DFT results

Compound & System & Functional & Remark & Result \\
\hline
a-InZnO (In:Zn = 2:1) & O atom (bonded to 3 In and 1 Zn; 3.82 Å from the defect) at an O vacancy holding two H (charge 0; as two H on metals; the missing O was bonded to 2 In and 2 Zn; nearest metals In at 2.1 Å, Zn at 2.2 Å, Zn at 2.3 Å, In at 2.3 Å and Zn at 3.3 Å) & DFT-r2SCAN & such values missed their lab check; a learned potential made the glass & ¹⁷O QCC (C_Q) 3.14 MHz; EFG asymmetry parameter η 0.12 \\
surface-hydroxylated (111)-oriented MgO with 13.1 OH/nm² in bridging positions, modified by adsorption of 4.4 HF/nm² & removal of one surface atom as MgF2(g), 0.92 nm^2 surface supercell & r2SCAN+rVV10 & not checked against measurements; a rebuilt layer, which a real surface needn't reach; an upper bound & E_removal (easiest site found, any ligands from the surface) 7.94 eV \\